{"compound": "antiperovskite Gd₃AlC", "method": "PBE", "a-axis lattice constant [angstrom]": 4.938, "ρ_calc [g/cc]": 7.044, "mean NN distance [angstrom]": 2.674}
{"compound": "ordered Au₃Sn₀.₅Ge₀.₅", "space_group": "Pmm2, No. 25", "system": "-1.6% (001) biaxial strain", "method": "PBEsol", "a-axis lattice constant [angstrom]": 4.764, "length of lattice vector b [angstrom]": 5.810, "c-axis lattice parameter [angstrom]": 5.121, "ρ_calc [g/cc]": 16.09, "mean NN distance [angstrom]": 2.883, "smallest first-neighbour distance of tin [angstrom]": 2.905}
{"compound": "sodium indium fluoride (NaInF₄)", "space_group": "R3̄m, No. 166", "method": "LDA", "a-axis lattice constant [angstrom]": 3.752, "c-axis lattice parameter [angstrom]": 17.68, "ρ_calc [g/cc]": 4.939, "mean NN distance [angstrom]": 2.143}
{"compound": "ordered Hf₀.₂₅Ti₀.₇₅", "space_group": "Imm2, No. 44", "system": "uniaxially strained by +2.4% along [100]", "method": "PBEsol", "a-axis lattice constant [angstrom]": 3.063, "length of lattice vector b [angstrom]": 9.322, "c-axis lattice parameter [angstrom]": 5.075, "ρ_calc [g/cc]": 7.382, "mean NN distance [angstrom]": 2.875, "smallest first-neighbour distance of titanium [angstrom]": 2.861}
{"compound": "Al2InGa3Sb6", "space_group": "P31m", "system": "-2.4% biaxial strain in the (0001) plane", "method": "PBEsol", "a-axis lattice constant [angstrom]": 7.383, "c-axis lattice parameter [angstrom]": 7.288, "ρ_calc [g/cc]": 5.350, "mean NN distance [angstrom]": 2.630, "smallest first-neighbour distance of antimony [angstrom]": 2.611, "distance from Sb to its farthest first-shell neighbor [angstrom]": 2.804}
{"compound": "HfVNb2N4", "space_group": "P2/m", "system": "+1.6% biaxial strain in the (100) plane", "method": "LDA", "a-axis lattice constant [angstrom]": 5.187, "length of lattice vector b [angstrom]": 3.107, "c-axis lattice parameter [angstrom]": 5.410, "ρ_calc [g/cc]": 9.559, "mean NN distance [angstrom]": 2.147, "smallest first-neighbour distance of hafnium [angstrom]": 2.167}
{"compound": "intermetallic Ni₁₂Ga₃Sn", "space_group": "P4/mmm, No. 123", "method": "PBE", "a-axis lattice constant [angstrom]": 3.627, "c-axis lattice parameter [angstrom]": 14.35}
{"compound": "ordered Mo₀.₇₅W₀.₂₅S₂", "space_group": "Pmm2, No. 25", "method": "PBE+D3(BJ)", "a-axis lattice constant [angstrom]": 3.150, "length of lattice vector b [angstrom]": 12.09, "c-axis lattice parameter [angstrom]": 5.456, "ρ_calc [g/cc]": 5.822, "mean NN distance [angstrom]": 2.400, "smallest first-neighbour distance of molybdenum [angstrom]": 2.399}
{"compound": "ordered Hf₁.₅Zr₁.₅N₂", "space_group": "Cm, No. 8", "system": "uniaxially strained by +2% along [001]", "method": "PBEsol", "a-axis lattice constant [angstrom]": 15.54, "length of lattice vector b [angstrom]": 3.197, "c-axis lattice parameter [angstrom]": 5.673, "ρ_calc [g/cc]": 10.26, "mean NN distance [angstrom]": 2.255, "smallest first-neighbour distance of zirconium [angstrom]": 2.271}
{"compound": "Fe5Co3Pt2", "space_group": "P4/mmm", "system": "-1% biaxial strain in the (001) plane", "method": "PBEsol", "a-axis lattice constant [angstrom]": 2.703, "c-axis lattice parameter [angstrom]": 16.27, "ρ_calc [g/cc]": 11.83, "mean NN distance [angstrom]": 2.483, "smallest first-neighbour distance of iron [angstrom]": 2.382, "distance from Fe to its farthest first-shell neighbor [angstrom]": 2.968}
{"compound": "lead tin arsenide (PbSnAs₂)", "space_group": "R3m, No. 160", "system": "+0.8% (0001) biaxial strain", "method": "PBE+D3(BJ)", "a-axis lattice constant [angstrom]": 4.208, "c-axis lattice parameter [angstrom]": 26.62, "ρ_calc [g/cc]": 5.807, "mean NN distance [angstrom]": 2.673, "smallest first-neighbour distance of tin [angstrom]": 2.599, "distance from Sn to its farthest first-shell neighbor [angstrom]": 2.698}
{"compound": "zirconium rhenium sulfide (ZrReS₄)", "space_group": "P6̄m2, No. 187", "system": "+1% (0001) biaxial strain", "method": "PBE+D3(BJ)", "a-axis lattice constant [angstrom]": 3.413, "c-axis lattice parameter [angstrom]": 11.74, "ρ_calc [g/cc]": 5.690, "mean NN distance [angstrom]": 2.484, "smallest first-neighbour distance of zirconium [angstrom]": 2.544, "distance from Zr to its farthest first-shell neighbor [angstrom]": 2.544}